compound & system & functional & remark & bond dissociation energy (BDE) at 0 K [eV] \\
\hline
splitting of a free ZrCl$_3$(NSi$_2$H$_6$) molecule into neutral ZrCl$_2$(NSi$_2$H$_6$) and Cl fragments & - & CCSD(T)//ωB97X-D3(BJ) & not checked against measurements & 5.00 \\
gas-phase dissociation Co(CO)2(NO)(thf) → Co(CO)2(thf) + NO & thf: tetrahydrofuran & r2SCAN-D4//ωB97X-D3(BJ) & not checked against measurements & 2.41 \\
gas-phase dissociation TiEt4 → TiEt3 + C2H5 & - & PBE0-D3(BJ)//ωB97X-D3(BJ) & not checked against measurements & 2.46 \\
splitting of a free ZnCl(OAc) molecule into neutral Zn(OAc) and Cl fragments & - & CCSD(T)//ωB97X-D3(BJ) & not checked against measurements & 4.51 \\
gas-phase dissociation YCl3(SMe2) → YCl3 + Me2S & - & CCSD(T)//ωB97X-D3(BJ) & not checked against measurements & 1.29 \\
gas-phase dissociation V(NtBu)H3 → V(NtBu)H2 + H & - & B2GP-PLYP-D3(BJ)//ωB97X-D3(BJ) & not checked against measurements; spin-contaminated & 2.99 \\
the gas-phase dissociation MoCp(NO) → Mo(NO) + Cp & - & CCSD(T)//ωB97X-D3(BJ) & not checked against measurements; some of this molecule's thresholds have a large triples correction; a ground state's spin is unsure & 3.81 \\
ScCl$_2$(NiPr$_2$) → ScCl$_2$ + NiPr$_2$ (gas phase) & - & PBE0-D3(BJ)//ωB97X-D3(BJ) & not checked against measurements & 4.01 \\
gas-phase dissociation Ru(CO)(PMe3) → Ru(PMe3) + CO & - & CCSD(T)//ωB97X-D3(BJ) & not checked against measurements; some of this molecule's thresholds have a large triples correction; a ground state's spin is unsure & 2.37 \\
gas-phase dissociation BBr3(PMe3) → BBr2(PMe3) + Br & - & CCSD(T)//ωB97X-D3(BJ) & not checked against measurements & 3.90 \\
gas-phase dissociation Mn(MeCp)(CO) → Mn(MeCp) + CO & - & CCSD(T)//ωB97X-D3(BJ) & not checked against measurements; spin-contaminated & 0.47 \\
the gas-phase dissociation SbCl3(NMe3) → SbCl2(NMe3) + Cl & - & CCSD(T)//ωB97X-D3(BJ) & not checked against measurements & 3.50 \\
gas-phase dissociation AsMe2(NEtMe) → AsMe(NEtMe) + CH3 & - & PBE0-D3(BJ)//ωB97X-D3(BJ) & not checked against measurements & 2.53 \\
gas-phase dissociation Sb(OH)(OiPr)2 → Sb(OH)(OiPr) + OiPr & - & PBE0-D3(BJ)//ωB97X-D3(BJ) & not checked against measurements & 3.21 \\
gas-phase dissociation SePhCl → SePh + Cl & - & ωB97M-V//ωB97X-D3(BJ) & not checked against measurements & 2.48 \\
gas-phase dissociation Zr(GeH3)(NMe2)3 → Zr(GeH3)(NMe2)2 + NMe2 & - & PBE0-D3(BJ)//ωB97X-D3(BJ) & not checked against measurements & 3.88 \\